Computed values

CsTeO4 (I41/amd)
functional: DFT (PBEsol)
electronic DOS in a window of about ±0.4 eV centered on the Fermi energy: 0.832 states/eV per atom

α-quartz BeF2 (P3121), (0001) surface, 8.7 Å film
functional: PET-OMat-S (machine-learned potential)
E_surf: 0.83 J m⁻²

orthorhombic Hf₃ZrO₈ (hafnium zirconium oxide) (Amm2, no. 38), Ta-on-Hf substitution (Ta_Hf) (site 1 of 2), 1 in 6
functional: r2SCAN meta-GGA
computed maximum bandgap in the neighbourhood of the Fermi energy: 3.889 eV
computed E_LUMO − E_HOMO: 0.310 eV

orthorhombic La₄N₂Se₃ (Pnnm, no. 58), (100) surface, 14.4 Å film
functional: DFT (PBE)
E_surf: 0.95 J m⁻²

trigonal GaAlN₂ (gallium aluminum nitride) (P3m1, no. 156), (112̄0) surface, 4.8 Å film
functional: HSE06@PBE
computed min. direct gap: 2.721 eV

orthorhombic Sc₃Al₂N₅ (scandium aluminum nitride) (Immm, no. 71)
functional: MACE-MPA-0 (machine-learned potential)
shear modulus (VRH average): 143.3 GPa
E_Hill: 352.8 GPa

orthorhombic HfZr₃O₈ (hafnium zirconium oxide) (Pmm2, no. 25), neutral native Zr interstitial (Zrᵢ), 24-atom cell, from the pure elements
functional: r2SCAN meta-GGA
defect formation energy: 3.21 eV

rhombohedral CdGeSe₃ (R3m, no. 160)
functional: rVV10
heat of formation: -0.19 eV atom⁻¹

zinc-blende magnesium selenide (F4̄3m, no. 216)
functional: HSE06@PBE
computed electronic band gap: 3.56 eV
experiment: band gap 4.05 eV (zinc blende, 300 K)

ZrO2 (P42/nmc), (100) surface, 10.8 Å film
functional: HSE06@PBE
computed electronic band gap: 5.37 eV
experiment: bulk ZrO2 (tetragonal, P42/nmc): band gap 5.8 eV

trigonal In₅GaP₆ (indium gallium phosphide) (P3m1, no. 156), neutral native Ga interstitial (Gaᵢ), 36-atom cell
functional: DFT (PBE)
largest host-atom relaxation distance: 0.098 Å

MgSn5O6 (Pmm2), sheet, 1 layer
functional: rVV10
remark: doubtful: it relaxed to a cell whose proportions differ from the given one's by over 8%
heat of formation: -1.49 eV atom⁻¹

trigonal Hg₈S₃SeTe₄ (P3m1, no. 156)
functional: Stillinger-Weber (force field)
bulk modulus B: 50 GPa

wurtzite ZnTe (P63mc), (11-20) surface, 8.6 Å film
functional: AM05
VBM depth below vacuum: 5.27 eV
experiment: ZnTe (cubic): ionisation energy 5.76 eV (298 K, photoelectric threshold)

monoclinic intermetallic TiAl₄ (C2/m, no. 12)
functional: r2SCAN+rVV10
electronic DOS in a window of about ±0.2 eV centered on the Fermi energy: 0.441 states/eV per atom

monoclinic AlGa₂Li₃S₃Se₃ (Cm, no. 8), (010) surface, 11.0 Å film
functional: r2SCAN meta-GGA
E_surf: 0.09 J m⁻²